[HSE06 on r2SCAN geometries] a-InGaZnO4 (cooling rate 3 K/ps), O atom (bonded to 2 In and 2 Ga; 3.41 Å from the defect) at an O vacancy (charge +2; the missing O was bonded to 1 In, 1 Ga and 2 Zn; nearest metals Ga at 1.9 Å, In at 2.1 Å, Zn at 2.5 Å, Zn at 2.5 Å and In at 3.7 Å) (remark: such values missed their lab check; a learned potential made the glass): ¹⁷O C_Q = -2.41 MHz